- gaseous Zr(OMe)4(SMe2)⁺, doublet, cation of: (dimethyl sulfide)tetramethoxozirconium: ωB97X-D3(BJ) maximum Hirshfeld spin population on a single methoxide ligand 0.24, Hirshfeld spin population on the dimethyl sulfide ligand 0.74
- gaseous Ti(OMe)4(OMe2)⁻, doublet, anion of: (dimethyl ether)tetramethoxotitanium: ωB97X-D3(BJ) maximum Hirshfeld spin population on a single methoxide ligand 0.04, Hirshfeld spin population on the dimethyl ether ligand 0.02